hexagonal Ni2 Sn1 Sr1 (P6₃/mmc); r²SCAN; absorption cross section per unit volume of a small sphere in water from 400 to 700 nm 29 μm²/μm³; absorption cross section per unit volume of a small sphere in water from 700 to 1350 nm 8.2 μm²/μm³
ZrTiAl2 (P4/mmm); r²SCAN; volume 17.6 Å³/atom
monoclinic Ba1 Bi2 Pd1 Pt1 (P2₁/m); r²SCAN+rVV10; Ba 5d partial density of states at the Fermi level per eV per Ba atom 0.43; Pd 4d partial density of states at the Fermi level per eV per Pd atom 0.37; Pt 5d partial density of states at the Fermi level per eV per Pt atom 0.31; Bi 6s partial density of states at the Fermi level per eV per Bi atom 0.048; Bi 6p partial density of states at the Fermi level per eV per Bi atom 0.57
Mg2SbO2(AsO4) (Cmcm); r²SCAN shifted to the HSE06 gap; static refractive index n(0) 1.84; high-frequency dielectric constant 3.37; 589 nm refractive index 1.87; Δn (long-wavelength limit) 0.083; Δn at 589 nm 0.093; Abbe number 34